crystal & symmetry & method & calculated E$_{gap}$ [eV] \\
\hline
monoclinic Al2 P4 Sr3 & C2/c & DD-RSH-CAM with spin-orbit coupling & 2.14 \\